## 4H-SiC, vacant C lattice site, 4H phase, 1×10²⁰ cm⁻³ defects on C h sites, charge state +2, without free-carrier scattering, orientationally averaged
PBEsol (partly with r²SCAN force constants) + T-matrix and Boltzmann transport results
remark: the same calculation in r2SCAN missed its lab check on dopants that give free carriers; the defect's scattering is probably a little low; from a small supercell, whose images affect the defect strongly; a lower structure may have been missed; this charge state may not be the stable one
lattice contribution to the thermal conductivity at 200 K: 281 W/m·K
lattice contribution to the thermal conductivity at 400 K: 125 W/m·K
lattice contribution to the thermal conductivity at 600 K: 86.0 W/m·K